1. tetragonal CuOSSc (100) in P4/nmm, 7.2 Å thick layer: HISS (remark: doubtful: the cells may differ in a second way, such as a distortion that only some of them made, so their differences needn't come from the stated change) electron affinity (EA) 1.97 eV